Simulation summary

tetragonal InZrHf in I4mm, tetragonal was studied in DFT (r2SCAN), where its electrons per atom (filled shells, In 5p) equals 2.4 and its band centre from the Fermi level (filled shells, In 5p) equals -2.59 eV. Within r2SCAN+rVV10, orthorhombic C5H5AuClOP in Fdd2, orthorhombic is found to have an electrons per atom (filled shells, Au 5d) of 9.6, a band centre from the valence band top (filled shells, Au 5d) of -2.67 eV, an electrons per atom (filled shells, H 1s) of 0.6, a band centre from the valence band top (filled shells, H 1s) of -5.98 eV, an electrons per atom (filled shells, C 2p) of 2.9 and a band centre from the valence band top (filled shells, C 2p) of -4.79 eV.